When manganese selenide (MnSe) (#164) (under biaxial strain of +1% in the (0001) plane) is calculated with rev-vdW-DF2, the photon energy at which the absorption coefficient reaches 10 μm⁻¹ is 1.394 eV, the 589 nm reflectivity is 33.23 %, the index of refraction at 589 nm is 3.332, the extinction coefficient k at 589 nm is 1.093, the index of refraction at 193 nm is 1.692 and the extinction coefficient k at 193 nm is 1.499. In the lab, unstrained MnSe (Fm-3m) shows a refractive index of 3.12 (at 589 nm). We ran DFT-r2SCAN on cadmium hafnium nitride (CdHfN2) (#141) (constrained to the ZnHfN2 lattice) and found that its photon energy at which the absorption coefficient reaches 10 μm⁻¹ is 3.467 eV, its 589 nm reflectivity is 25.58 %, its index of refraction at 589 nm is 3.046, its extinction coefficient k at 589 nm is 0.000, its index of refraction at 193 nm is 2.233 and its extinction coefficient k at 193 nm is 1.393. We ran DFT-HSE06 on zinc mercury vanadium oxide (ZnHgV2O7) (#5) (C2 configuration, 33% heteroatomic pairs) and found that its photon energy at which the absorption coefficient reaches 10 μm⁻¹ is 3.632 eV, its 589 nm reflectivity is 14.77 %, its index of refraction at 589 nm is 2.248, its extinction coefficient k at 589 nm is 0.000, its index of refraction at 193 nm is 2.367 and its extinction coefficient k at 193 nm is 1.133. When PbSnMgTe3 (C2/m) (C2 order with 57% unlike pairs) is calculated with mBJ (remark: doubtful: a label or description may not fit the structure that was computed), the photon energy at which the absorption coefficient reaches 10 μm⁻¹ is 1.376 eV, the 589 nm reflectivity is 50.31 %, the index of refraction at 589 nm is 4.805, the extinction coefficient k at 589 nm is 2.233, the index of refraction at 193 nm is 1.457 and the extinction coefficient k at 193 nm is 1.983. When Cd3SnSi2O8 (#12) is calculated with BEEF-vdW, the photon energy at which the absorption coefficient reaches 10 μm⁻¹ is 2.119 eV, the 589 nm reflectivity is 22.84 %, the index of refraction at 589 nm is 2.761, the extinction coefficient k at 589 nm is 0.409, the index of refraction at 193 nm is 1.914 and the extinction coefficient k at 193 nm is 0.740. We ran DFT-r2SCAN on NaCu3ZrSe2S2 (#35) and found that its photon energy at which the absorption coefficient reaches 10 μm⁻¹ is 2.804 eV, its 589 nm reflectivity is 25.18 %, its index of refraction at 589 nm is 3.008, its extinction coefficient k at 589 nm is 0.126, its index of refraction at 193 nm is 2.114 and its extinction coefficient k at 193 nm is 1.485. We ran DFT-PBEsol on ordered Sc0.5Ga0.5N (#164) and found that its photon energy at which the absorption coefficient reaches 10 μm⁻¹ is 1.954 eV, its 589 nm reflectivity is 32.30 %, its index of refraction at 589 nm is 3.532, its extinction coefficient k at 589 nm is 0.574, its index of refraction at 193 nm is 2.588 and its extinction coefficient k at 193 nm is 2.125. We ran TASK on SeO2 (#26) (under biaxial strain of +1.5% in the (100) plane, other dimensions fixed) and found that its photon energy at which the absorption coefficient reaches 10 μm⁻¹ is 5.128 eV, its 589 nm reflectivity is 9.854 %, its index of refraction at 589 nm is 1.915, its extinction coefficient k at 589 nm is 0.000, its index of refraction at 193 nm is 2.146 and its extinction coefficient k at 193 nm is 1.014. In experiments on unstrained SeO2 (P42/mbc), the refractive index is 1.76 (at 589 nm).